Computed values

HSE06 hybrid DFT gives interstitial O near the a-Al2O3/a-InGaZn4O7 interface (7.0 Å into the amorphous InGaZn4O7 from interface 2, bonded to 1 In + 3 Zn at charge +2, bonded to 1 Ga + 2 In + 1 Zn at charge -2) (remark: one site in one model; the glass itself may hold the carrier; the defect moves or rebonds away from this site; this method missed its lab check) a thermodynamic transition level ε(+2/+1) relative to the valence band maximum of amorphous InGaZn4O7 of 0.75 eV, a conduction band minimum of amorphous InGaZn4O7 minus the (+2/+1) charge transition level of 1.72 eV, a thermodynamic transition level ε(+2/+1) relative to the valence band maximum of amorphous Al2O3 of 1.05 eV, a conduction band minimum of amorphous Al2O3 minus the (+2/+1) charge transition level of 4.39 eV, a thermodynamic transition level ε(+1/0) relative to the valence band maximum of amorphous InGaZn4O7 of 0.92 eV and a conduction band minimum of amorphous InGaZn4O7 minus the (+1/0) charge transition level of 1.55 eV.
r2SCAN meta-GGA predicts that interstitial O near the a-HfO2/a-InGaZn4O7 interface (1.2 Å into the amorphous HfO2 from interface 1, bonded to 2 O at charge +2, bonded to 2 Hf + 1 Zn at charge -2) (remark: one site in one model; a metastable level in HSE06; the glass itself may hold the carrier; includes a wider rearrangement of the stack; the defect moves or rebonds away from this site; the same calculation in HSE06 missed its lab check) has a thermodynamic transition level ε(-1/-2) relative to the valence band maximum of amorphous InGaZn4O7 of 0.96 eV.